formula & symmetry & system & method & remark & result \\
\hline
Hf1 O6 Sn1 Sr2 & P4/mmm, No. 123 & at 5 GPa & PBEsol & doubtful & hole mass (harmonic mean over directions) 1.248 m_e \\
wurtzite manganese(II) oxide & - & spins ferromagnetic & LAK & - & net magnetic moment 2.50 μB/atom \\
Co1 Hf1 Si1 & F$\bar{4}$3m, No. 216 & - & PBEsol & - & volume 15.6 Å³/atom \\
Al1 As1 In2 Sb2 & P3m1, No. 156 & +3% biaxial strain in the (0001) plane, other dimensions held & r2SCAN & - & energy relative to the unstrained cell 20.14 meV/atom; mean in-plane stress, positive in tension 3.230 GPa \\